diamond cubic Si (Fd-3m), neutral Si interstitial, 32-atom cell, from the pure elements by PBEsol -> defect formation energy 3.32 eV